compound & space group & case & theory & remark & isotropic ⁶⁹Ga hyperfine coupling a [MHz] & axial ⁶⁹Ga hyperfine coupling b (A∥ = a + 2b) [MHz] \\
\hline
wurtzite GaN & - & $\mathrm{Ca_{Ga}}$–$\mathrm{As_{N}}$ pair, charge 0, spin 1/2, about C3v symmetry, nucleus: Ga with 4 N at 1.96 to 1.97 Å, 3.12 Å from the atom with the most spin & HSE & the isotropic part lacks core polarization & -12.9 & 0.39 \\
β-Ga2O3 & C2/m & C on O's site next to interstitial Li, charge 0, spin 1/2, on the O site with 4 Ga at a mean 2.01 Å, about C1 symmetry, nucleus: Ga with 5 O at 1.89 to 2.14 Å, 1 C at 2.00 Å and 1 Li at 2.27 Å, 2.0 Å from the atom with the most spin & HSE & this charge is never the stable one; the isotropic part lacks core polarization & -118 & 2.77 \\